First-principles data

| Formula | Functional | Remark | Ideal work of separation [J/m2] |
|---|---|---|---|
| face-centered cubic Pt (111)/hexagonal InN (0001)A stack | r²SCAN+rVV10 | this method failed a lab check: work of separation | 3.20 |
| P63/mmc C(0001) on P63/mmc K3Sb(0001) | r²SCAN+rVV10 | this method failed a lab check: work of separation | 0.293 |
| delafossite PtCoO2 (01-12)/orthorhombic SnS (100) stack | r²SCAN+rVV10 | this method failed a lab check: work of separation | 0.785 |
| B2 NdCd (100)/cubic CdF2 (111) stack, fit 3 | r²SCAN+rVV10 | this method failed a lab check: work of separation | 3.05 |